DFT results

Task: estimate the rev-vdW-DF2 result for an ordered monolayer of the phosphonic acid C10H6F17O3P (R-PO(OH)2 → RPO3H* + ½ H2, R = 1H,1H,2H,2H-perfluorodecyl) on clean Cu(100) (molecular coverage 3.16 nm⁻², 1 per periodic cell) (remark: this kind of calculation missed its lab check; such changes were mostly too negative).
Answer: change in work function on coating 0.26 eV

Task: estimate the optB88-vdW on rev-vdW-DF2 geometries result for an ordered monolayer of the carboxylic acid C13H26O2 (R-COOH → RCOO* + ½ H2, R = dodecyl) on bare W(110) (4.72 molecules per nm², 1 per cell) (remark: this kind of calculation missed its lab check; such changes were mostly too negative; noisy by about 0.05 eV).
Answer: change in work function on coating -2.16 eV

Task: estimate the rev-vdW-DF2 result for an ordered monolayer of the alcohol C18H38O (R-OH → RO* + ½ H2, R = octadecyl) on bare Mo(110) (3.58 molecules per nm², 1 per cell) (remark: this kind of calculation missed its lab check; such changes were mostly too negative).
Answer: change in work function on coating -1.81 eV

Task: estimate the r2SCAN+rVV10 on rev-vdW-DF2 geometries result for an ordered monolayer of the phosphonic acid C6H6F9O3P (R-PO(OH)2 → RPO3H* + H*, R = 1H,1H,2H,2H-perfluorohexyl, H* on a surface anion) on bare (0001) surface of α-Al2O3 (molecular coverage 2.04 nm⁻², 2 per periodic cell) (remark: this kind of calculation missed its lab check; such changes were mostly too negative; protons moved, so the layer isn't quite the equation's product; includes a rearrangement of the surface).
Answer: change in work function on coating (the step in the vacuum level, with no band bending) 0.37 eV

Task: estimate the optB88-vdW on rev-vdW-DF2 geometries result for an ordered monolayer of the alcohol C8H18O (R-OH → RO* + H*, R = octyl, H* on a surface anion) on pristine m-HfO2(-111) (molecular coverage 2.29 nm⁻², 1 per periodic cell) (remark: this kind of calculation missed its lab check; such changes were mostly too negative).
Answer: change in work function on coating (the step in the vacuum level, with no band bending) -0.82 eV

Q: What does r2SCAN+rVV10 on rev-vdW-DF2 geometries give for an ordered monolayer of the carboxylic acid C11H5F17O2 (R-COOH → RCOO* + H*, R = 1H,1H,2H,2H-perfluorodecyl, H* on a surface anion) on pristine (111) face of Cu2O (molecular coverage 3.23 nm⁻², 1 per periodic cell) (remark: this kind of calculation missed its lab check; such changes were mostly too negative; a non-stoichiometric surface may be more stable; includes a rearrangement of the surface)?
A: The change in work function on coating (the step in the vacuum level, with no band bending) is 0.51 eV.

Task: estimate the rev-vdW-DF2 result for an ordered monolayer of the phosphonic acid C12H27O3P (R-PO(OH)2 → RPO3H* + ½ H2, R = dodecyl) on pristine (100) face of TiN (molecular coverage 4.48 nm⁻², 2 per periodic cell) (remark: this kind of calculation missed its lab check; such changes were mostly too negative).
Answer: change in work function on coating 0.39 eV